Simulation summary

r2SCAN meta-GGA gives H-decorated B_Si near the (001) Si–SiO2 interface (3.7 Å deep in Si, measured from interface 1) (remark: one site in one model; not checked against measurements) a binding energy relative to an isolated H atom with the Fermi level at the Si valence band maximum (positive = bound) of 2.26 eV, a dissociation energy to release a free H atom with the Fermi level at midgap of Si (positive if bound) of 1.88 eV and a binding energy Eb with respect to a free H atom (EF at the Si CBM, Eb > 0 if bound) of 1.50 eV. LAK on r2SCAN geometries gives an O atom (bonded to 2 Ga and 1 Zn at 1.82 to 1.99 Å) in amorphous InGaZnO4 (cooled at 3 K/ps) (defect-free, quenched sample 7) (remark: such values missed their lab check; a learned potential made the glass) a ¹⁷O C_Q of 4.44 MHz. r2SCAN+rVV10 gives lone vanadium atom on a free-standing one-layer 1T-HfSe2 membrane with two Se vacancies, one in each face and as near each other as possible (at its landing site) (remark: this method missed its lab check) a distance from the sheet's mid-plane of 1.78 Å. RPBE on rescaled PBEsol geometries gives an unsupported (110) film with a thickness of 2.99 nm, made of cobalt monoaluminide [Pm-3m, #221] (number of atomic layers: 15, T: 300 K, transport axis: [1-10]) (remark: not checked against measurements) a ballistic electrical conductance per unit transverse length of 13.9 G₀/nm, a ballistic conductance per unit cross-sectional area of 0.355 ×10¹⁵ S/m², a specific ballistic conductance (G/A) divided by its bulk value of 0.847 and a CRTA conductivity divided by the bulk value at identical τ of 0.707. a collision-limit estimate on ωB97M(2)//PBE0-D3(BJ) predicts that the gas-phase reaction GaMe(OMe)2 → GaMe(OMe) + OMe (remark: not checked against measurements) has a log10(k∞,max/s⁻¹) at 200 °C of -23.2, a log10(k∞,max/s⁻¹) at 300 °C of -15.9 and a log10(k∞,max/s⁻¹) at 400 °C of -10.7. GGA-PBEsol gives P42/nmc-phase ZrO2 whose cation sites are 3.12% Ba and whose O sites are 1.56% vacant, the vacancies compensating the dopant (lattice-matched to the polar phase's (001) plane under -3% biaxial strain, own minimum-energy orientation, cation disorder from a single Zr31BaO63 SQS) (remark: not checked against measurements) an ε∞ (mean) of 5.53. r2SCAN+rVV10 predicts that a Sn atom (in C4H13N2Sn; bonded to H and 2 N, and to O of the surface) of the adsorbed product of the step O-Sn(NMe2)3* → O-SnH(NMe2)2* + MeN=CH2 (earlier: Sn(NMe2)4 binds at O-H and loses NMe2 as HNMe2) on hydroxylated α-cristobalite SiO2(101) (single silanols, 4.9 OH/nm²) (adsorbed at an areal density of 0.61/nm²) (remark: the product may have lower forms) has a tin–hydrogen bond length of 1.71 Å, a shortest Sn–N bond of 2.04 Å, a longest Sn-N bond distance of 2.05 Å, a d(Sn–O_surf) of 1.95 Å and a vertical position with respect to the top non-H surface atom prior to adsorption of 1.5 Å. HSE06 on r2SCAN geometries predicts that an O atom (bonded to 2 In, 1 Ga and 1 Zn; 2.64 Å from the defect) at an O vacancy holding one H (charge -1; as H on metal; the missing O was bonded to 2 In and 1 Zn; nearest metals In at 1.6 Å, In at 2.1 Å, In at 2.2 Å, Zn at 2.6 Å and Zn at 3.1 Å) in amorphous In-Ga-Zn oxide (In:Ga:Zn = 3:1:1) (remark: such values missed their lab check; a learned potential made the glass; it may ionize in a larger cell; metals trap two of the electrons, and in HSE06 such forms are almost never as stable as charge +1) has a ¹⁷O C_Q of -0.79 MHz.